| Crystal | System | Method | Remark | ⁶⁷Zn quadrupolar coupling constant C_Q [MHz] |
|---|---|---|---|---|
| amorphous InGaZnO4 of low density (5.24 g/cm³) | Zn atom (bonded to 4 O and 1 H; to 5 O without the defect; 2.17 Å from the defect) at an O vacancy holding one H (charge +1; as H on metal; the missing O was bonded to 2 In and 2 Zn; nearest metals In at 2.2 Å, Zn at 2.3 Å, Zn at 3.2 Å, In at 3.3 Å and Ga at 3.5 Å) | HSE06 on r²SCAN geometries | such values missed their lab check; a learned potential made the glass; includes a lasting rearrangement of the glass | -40.1 |